Calculated properties

interstitial H atom close to the interface of amorphous Al2O3 with single-layer MoS2, 0.4 Å into the monolayer MoS2 from interface 2, bonded to 1 S at charge +1, bonded to 1 S at charge -1
functional: HSE06+D3(BJ)
remark: one site in one model; this method missed its lab check
(+1/0) charge transition level above the VBM of monolayer MoS2: 1.61 eV
(+1/0) transition level below the conduction band minimum of monolayer MoS2: 0.51 eV
Fermi level above the amorphous Al2O3 VBM at which charge states +1 and 0 have equal formation energy: 2.74 eV
separation between the amorphous Al2O3 conduction-band edge and the +1/0 trap level, EC − Et: 2.69 eV
(0/-1) charge transition level above the VBM of monolayer MoS2: 1.80 eV
(0/-1) transition level below the conduction band minimum of monolayer MoS2: 0.32 eV

O vacancy near the interface between amorphous HfO2 and monolayer MoS2, HfO2 on top, a-HfO2 side, 5.0 Å from interface 2, site with 3 Hf nearest neighbors
functional: HSE06+D3(BJ)
remark: one site in one model; one charge is only metastable; this method missed its lab check
(+1/0) charge transition level above the VBM of monolayer MoS2: 2.79 eV
(+1/0) transition level below the conduction band minimum of monolayer MoS2: -0.67 eV
Fermi level above the amorphous HfO2 VBM at which charge states +1 and 0 have equal formation energy: 3.66 eV
separation between the amorphous HfO2 conduction-band edge and the +1/0 trap level, EC − Et: 1.89 eV

V_S + 2H defect close to the a-SiO2/1L-MoS2 interface, located in the single layer of MoS2, 1.5 Å off interface #1
functional: TASK
remark: one site in one model; the same calculation in HSE06 missed its lab check
(+2/+1) charge transition level above the VBM of monolayer MoS2: 0.52 eV
(+1/0) charge transition level above the VBM of monolayer MoS2: 0.31 eV
(0/-1) charge transition level above the VBM of monolayer MoS2: 1.39 eV

near-interface V_S–F complex for h-BN on single-layer MoS2, located in the single layer of MoS2, 1.5 Å off interface #1
functional: HSE06+D3(BJ)
remark: one site in one model; includes a wider rearrangement of the stack; this method missed its lab check
(+1/0) charge transition level above the VBM of monolayer MoS2: 1.18 eV
(0/-1) charge transition level above the VBM of monolayer MoS2: 2.08 eV